Computed values

r²SCAN+rVV10 predicts that Ba4SnSb4 in No. 137 (temperature: 600 K) has a lattice thermal conductivity along the a axis of 0.65 W m⁻¹ K⁻¹, a lattice contribution to the b-axis thermal conductivity of 0.65 W m⁻¹ K⁻¹ and a κL,c of 0.55 W m⁻¹ K⁻¹.
HSE06 + SOC gives holes in Cu2MoO4 in Fd-3m a thermoelectric power (TEP) at room temperature with doping of 1e+18 per cubic centimetre of 724 μV/K, a thermoelectric power (TEP) at room temperature with doping of 1e+19 per cubic centimetre of 527 μV/K, a thermoelectric power (TEP) at room temperature with doping of 1e+20 per cubic centimetre of 338 μV/K and a thermoelectric power (TEP) at room temperature with doping of 1e+21 per cubic centimetre of 181 μV/K.
r²SCAN+U gives Cr2TiO4 in No. 141 (temperature: 300 K) a percentage ratio of third-order to harmonic forces under classical thermal sampling of 17, a 100 × τ_4ph⁻¹/τ_total⁻¹ for heat-carrying modes of 23 and a percentage contribution of tunneling to thermal conductivity of 7.
r²SCAN predicts that Sr2Ga2SiO7 in No. 4 has a max. polar LO freq. of 1033 cm⁻¹.